Calculated properties

compound & space group & system & functional & remark & result \\
\hline
monoclinic zirconium oxide & - & defect pair of a Nb-for-Zr substitution and a La-for-Zr substitution, charge 0, atom: Nb with 7 O at 1.88 to 2.26 Å, part of the defect & HSE06 ΔSCF on r²SCAN geometries & such values missed their lab check, which had only other elements & core-level Nb 3d binding-energy shift (relative to Nb on Zr's site at charge +1) -0.32 eV \\
monoclinic hafnium dioxide & P2₁/c, No. 14 & defect pair of a Nb-for-Hf substitution and a C-for-O substitution, charge +3, on the O site with 3 Hf at 2.04 to 2.14 Å, atom: Nb with 6 O at 1.96 to 2.29 Å and 1 C at 2.02 Å, part of the defect & r²SCAN ΔSCF & such values missed their lab check, which had only other elements & core-level Nb 3d binding-energy shift (relative to Nb on Hf's site at charge +1) -0.47 eV; initial-state part of the Nb 3d shift (relative to Nb on Hf's site at charge +1) -0.46 eV; final-state (screening) part of the Nb 3d shift (relative to Nb on Hf's site at charge +1) -0.01 eV \\